crystal	space group	case	theory	remark	result
diamond cubic silicon	Fd-3m, no. 227	As_Si–P_Si center	r²SCAN	-	charge-state transition level (+2/+1) referenced to the VBM 0.17 eV; charge-state transition level (+1/0) referenced to the VBM 0.50 eV
S8Zr5	R-3m, no. 166	(10-11) face, half a plane of S termination above 2 Zr	r²SCAN	-	work function φ 5.37 eV
Ta4SiTe4	Pbam	neutral Ta vacancy, site 4g at 0.06 0.12 0, Ta-rich	r²SCAN+rVV10	-	defect formation energy 3.28 eV
Cl2Cu2O5Te2	P-4, no. 81	(001) face, Cu2O2 termination above 2 Cl	r²SCAN	-	outward relaxation of surface Cu atoms relative to the slab center -0.25 Å; outward relaxation of surface O atoms relative to the slab center -0.04 Å
α-Al2O3	R-3c	N on O's site next to interstitial H	HSE06	N_O–H_i(+4) may not be converged; the host may rearrange around N_O–H_i(+4)	μ_spin(q = +4) 0 μ_B
tricalcium tungstate	R-3, no. 148	point defect Cl_O, site 18f at 0.03 0.19 0.4	r²SCAN with HSE06 band edges	further charges may be stable	zero-phonon energy for hole capture at a centre of charge 0 3.66 eV; lattice relaxation energy for hole capture by the 0 charge state 0.95 eV; average phonon energy for hole capture in charge state 0 78 meV; lower bound on the HR factor for hole capture at charge 0 12.2; classical hole capture barrier from the configuration coordinate diagram (initial charge 0) 1.93 eV; PL band maximum ħω_max for radiative capture of a VBM hole in charge state 0 2.71 eV
Sr9Sn3O2	P-3m1	(0001) surface, ending in Sr3Sn over O, Sr3Sn and O, from the bulk band edges	HSE06	-	ionization energy 3.45 eV
Mo3Ge0.75Ga0.25	Pm-3n, no. 223	disordered solid solution	r²SCAN	-	mean Mo–Ge NN distance 2.76 Å; mean Mo–Ga NN distance 2.76 Å